[PBE+SOC] GeSi3 [C2, no. 5] (remark: doubtful: it includes the strain energy of another functional's geometry): ΔHf = 0.2 eV atom⁻¹
[MACE-MPA-0 (machine-learned potential)] NaBH4 [P42/nmc]: ΔHf = -0.4 eV atom⁻¹ [observed: NaBH4 (Fm-3m): formation enthalpy -189 kJ/mol (298 K)]
[GGA-PBE] In2Ga2SbBi3 [Pm] (remark: doubtful: it includes the strain energy of another functional's geometry): ΔHf = 0.0 eV atom⁻¹
[SevenNet-l3i5 (machine-learned potential)] Sr2ZrTiO6 [Pmm2, no. 25]: ΔHf = -3.2 eV atom⁻¹
[DFT-LDA] CoZnO2 [P3m1, no. 156] (remark: not the ground state): ΔHf = -1.2 eV atom⁻¹
[r²SCAN] LaTiTaNbO8 [P2]: ΔHf = -3.2 eV atom⁻¹
[PBE+D3(BJ)] CdHg4Se5 [I-4m2, no. 119]: ΔHf = -0.3 eV atom⁻¹
[vdW-DF2] KScNb2O6 [P4/mmm, no. 123] (remark: doubtful: it includes the strain energy of another functional's geometry): ΔHf = -2.8 eV atom⁻¹
[GGA-PBE] ZrTa2Mn3Si6 [Immm, no. 71]: ΔHf = -0.6 eV atom⁻¹
[SCAN] Au3Se2 [P4mm] (remark: doubtful: it includes the strain energy of another functional's geometry): ΔHf = 0.2 eV atom⁻¹
[SCAN] Cd3ZnN [Pm-3m, no. 221]: ΔHf = 0.5 eV atom⁻¹
[r²SCAN] Hg2STe [P4/mmm, no. 123] (remark: doubtful: it includes the strain energy of another functional's geometry): ΔHf = 0.0 eV atom⁻¹